DFT results

Q: What does scalar-relativistic r2SCAN give for a neutral Sc atom interacting with a neutral Ga atom in vacuum (lowest-energy state found, classical scattering from the repulsive branch, Sc incident on Ga at rest, as a function of laboratory energy) (remark: not checked against measurements)?
A: The nuclear stopping cross section at 164 eV is 285 eV Å², the nuclear stopping cross section at 493 eV is 499 eV Å², the nuclear stopping cross section at 1645 eV is 841 eV Å² and the nuclear stopping cross section at 4934 eV is 1280 eV Å².

Q: What does r2SCAN+rVV10 give for GaN (wurtzite), Sc content 25% of cation sites ((0001) film, equibiaxial strain +2%, one SQS realization, cell contents Ga<sub>36</sub>Sc<sub>12</sub>N<sub>48</sub>) (remark: not checked against measurements)?
A: The a-axis lattice parameter is 3.332 Å and the lattice constant c is 5.096 Å.

Task: estimate the rev-vdW-DF2 result for an adlayer of TaCp on Al-terminated Al3Ta(110) (surface cell area 1.86 nm²) (remark: not checked against measurements; the program warned about an electronic state).
Answer: average formation energy per adsorbate with respect to solid Ta, CH<sub>4</sub> gas and H<sub>2</sub> gas, 3.8 adsorbates/nm² 4.94 eV

Q: What does ωB97M-V/SMD//B3LYP-D4 give for the third intermediate in the aqueous cleavage of the Ge-O bond of Ge(OH)2F-OGe(OH)3 (a cluster model of GeO2) by F⁻ (3 further explicit waters, etchant at 1 mol/L, associative path; at this point: adduct)?
A: The Ge–O(leaving group) Wiberg bond index is 0.25, the intrinsic atomic orbital (IAO) charge on the Ge center is 1.76 e and the net atomic charge of the leaving O from IAO population analysis is -0.81 e.

Q: What does ωB97M-V//PBE0-D3(BJ) give for the gas-phase reaction Ti(nPr)(NMe2)3 → TiH(NMe2)3 + propene (remark: not checked against measurements)?
A: The single-step enthalpy barrier at 298 K is 144.5 kJ/mol, the one-step activation free energy at 298 K and 1 bar is 147 kJ/mol, the one-step activation free energy at 500 K and 1 bar is 148 kJ/mol and the one-step activation free energy at 700 K and 1 bar is 150 kJ/mol.

Q: What does PBE0-D3(BJ)//ωB97X-D3(BJ) give for the electron-induced heterolytic dissociation MoCl(CO) → MoCl⁻ + CO⁺ in the gas phase (remark: not checked against measurements; a ground state's spin is unsure)?
A: The 0 K thermochemical limit for the reaction is 14.41 eV.

Task: estimate the transition-state theory on r2SCAN+rVV10 result for the reaction O-H* + SiH3(nBu) → O-SiH2(nBu)* + H2 (SiH3(nBu) = butylsilane) on methylated amorphous SiO2 (a model of SiOCH), with 2.8 Si-CH3 and 1.4 OH per nm² (1.45 nm² cell, gas at 10 Pa) (remark: not checked against measurements; one patch of a glass that a learned potential made; the slab may have a lower form).
Answer: log10 of the prefactor of desorption of the gaseous product in s⁻¹ at 250 °C 12.5 and log10 of the first-order rate constant for desorption of the gaseous product in s⁻¹ at 250 °C 13.0

Task: estimate the transition-state theory on PBE0-D3(BJ) result for the gas-phase reaction VH4 + NH3 → VH3(NH2) + H2 (remark: not checked against measurements; the reactants first form a complex; the barrier from the reactants' complex may be much higher; at the collision or kT/h limit).
Answer: log10 k<sub>eff</sub> (s⁻¹) per molecule at 100 Pa co-reactant pressure and 300 °C 7.0 and log10 k<sub>eff</sub> (s⁻¹) per molecule at 100 Pa co-reactant pressure and 400 °C 6.9